First-principles data

[LAK on r2SCAN geometries] bulk SnO2 (P42/mnm) in which W substitutes for 6.25 mol% of the Sn (dopant density 1.7×10²¹ cm⁻³), periodic array of neutral dopants, at the undoped r2SCAN lattice, no spin-orbit coupling (remark: not checked against measurements; dopant states pin the Fermi level, so the carrier count is an estimate): mean energy of the second-lowest majority-spin W d level in the conduction band (above the valence band edge) = 4.02 eV, bottom of the second-lowest majority-spin W d level in the conduction band (above the valence band edge) = 3.90 eV, top of the second-lowest majority-spin W d level in the conduction band (above the valence band edge) = 4.06 eV, filling of the second-lowest majority-spin W d level in the conduction band = 0.0 %, share on W of the second-lowest majority-spin W d level in the conduction band = 71 %
[TASK on r2SCAN geometries] InGaZnO4 (R3m) with W on 11.1% of the Ga sites (1.4×10²¹ cm⁻³), crystal with Ga and Zn in separate layers, periodic array of neutral dopants, at the undoped r2SCAN lattice, site symmetry m, no spin-orbit coupling (remark: not checked against measurements; another form is close in energy, and other methods may prefer it): mean energy of the second-lowest majority-spin W d level in the conduction band (above the valence band edge) = 4.10 eV, bottom of the second-lowest majority-spin W d level in the conduction band (above the valence band edge) = 4.02 eV, top of the second-lowest majority-spin W d level in the conduction band (above the valence band edge) = 4.16 eV, filling of the second-lowest majority-spin W d level in the conduction band = 0.0 %, share on W of the second-lowest majority-spin W d level in the conduction band = 67 %
[TASK on r2SCAN geometries] SnO2:W (P42/mnm, 3.12% of Sn sites, [W] = 8.6×10²⁰ cm⁻³), periodic array of neutral dopants, at the undoped r2SCAN lattice, no spin-orbit coupling (remark: not checked against measurements; dopant states pin the Fermi level, so the carrier count is an estimate): mean energy of the second-lowest majority-spin W d level in the conduction band (above the valence band edge) = 3.83 eV, bottom of the second-lowest majority-spin W d level in the conduction band (above the valence band edge) = 3.83 eV, top of the second-lowest majority-spin W d level in the conduction band (above the valence band edge) = 3.84 eV, filling of the second-lowest majority-spin W d level in the conduction band = 0.0 %, share on W of the second-lowest majority-spin W d level in the conduction band = 75 %
[HSE06 on r2SCAN geometries] bulk SnO2 (P42/mnm) in which W substitutes for 4.17 mol% of the Sn (dopant density 1.1×10²¹ cm⁻³), periodic array of neutral dopants, at the undoped r2SCAN lattice, no spin-orbit coupling (remark: not checked against measurements; dopant states pin the Fermi level, so the carrier count is an estimate): mean energy of the second-lowest majority-spin W d level in the conduction band (above the valence band edge) = 5.06 eV, bottom of the second-lowest majority-spin W d level in the conduction band (above the valence band edge) = 5.04 eV, top of the second-lowest majority-spin W d level in the conduction band (above the valence band edge) = 5.10 eV, filling of the second-lowest majority-spin W d level in the conduction band = 0.0 %, share on W of the second-lowest majority-spin W d level in the conduction band = 70 %
[TASK on r2SCAN geometries] In2O3 (Ia-3) doped on In sites at an atomic ratio W/(W + In) = 6.25% (1.9×10²¹ cm⁻³), periodic array of neutral dopants, site beside 6 O, at the undoped r2SCAN lattice, site symmetry 2, no spin-orbit coupling (remark: not checked against measurements; another form is close in energy, and other methods may prefer it): mean energy of the second-lowest majority-spin W d level in the conduction band (above the valence band edge) = 4.63 eV, bottom of the second-lowest majority-spin W d level in the conduction band (above the valence band edge) = 4.56 eV, top of the second-lowest majority-spin W d level in the conduction band (above the valence band edge) = 4.99 eV, filling of the second-lowest majority-spin W d level in the conduction band = 0.0 %, share on W of the second-lowest majority-spin W d level in the conduction band = 64 %